{"formula": "monoclinic HfO₂", "case": "P replacing O, 4e site, 3 Hf + 1 O neighbors, mean distance 2.19 Å", "xc": "DD-RSH-CAM", "distance from the P atom to its nearest neighbour, O (charge +7) [Å]": 1.51, "displacement of the P atom from the lattice site (charge +7) [Å]": 2.49}